First-principles data

HSE06 run on Na2GeMoN4 in I-4 finished: volume = 14.2 Å3/atom
HSE06 run on alpha-NbO2 in I41/a finished: calculated bandgap = 1.46 eV [lab value: band gap 0.88 eV]